DFT results

We ran r²SCAN on the (0001) facet of Zn3(IO6)(IO3) (space group R3) and found that its surface energy is 0.34 J/m2. We ran a learned potential, on slabs that it relaxed and DFT didn't on LaGaSi (space group I41md) and found that its mean surface energy of the equilibrium shape, from slabs that a learned potential relaxed and DFT didn't is 1.16 J/m², its share of the equilibrium shape on its main form of face, from slabs that a learned potential relaxed and DFT didn't is 54 %, its flatness of the equilibrium shape, from slabs that a learned potential relaxed and DFT didn't is 1, its elongation of the equilibrium shape, from slabs that a learned potential relaxed and DFT didn't is 1.02 and its sphericity of the equilibrium shape, from slabs that a learned potential relaxed and DFT didn't is 0.94. When MgCdGe2As4 (space group I-4) is calculated with r2SCAN+rVV10, the bulk modulus is 63 GPa. When Al2GeTe (space group I-42d) is calculated with HSE06, the complexity factor of the holes in HSE06 is 0.8, the hole mass in HSE06, in the lightest direction is 0.40 mₑ, the hole mass in HSE06, in the heaviest direction is 0.59 mₑ, the least vertical distance from the holes' band to the next, near its edge, in HSE06 is 0.08 eV, the assured complexity factor of the holes in HSE06 is 0.8 and the assured density-of-states mass of the holes in HSE06 is 0.39 mₑ. When In6Sb2As3P (space group P1) is calculated with HSE06, the calculated least direct gap is 0.57 eV and the calculated band gap with spin-orbit coupling is 0.42 eV. When Th2CdZnAs2N2 (space group P4/nmm) is calculated with HSE06, the calculated least direct gap is 0.93 eV and the calculated band gap with spin-orbit coupling is 0.76 eV. We ran r²SCAN on La2Ag2Bi2Ta3Sb3O22 (space group P23) and found that its volume is 13.1 Å³/atom. We ran r2SCAN+rVV10, against HSE06's band edges on H(i) in NaSiB3 (space group R-3m) and found that its defect's donor level, below the conduction-band bottom is 1.40 eV, its defect's acceptor level, above the valence-band top is 2.00 eV, its defect's deepest level, from the nearer band edge is 1.40 eV and its formation energy of interstitial H⁺ at the valence-band top is 0.63 eV.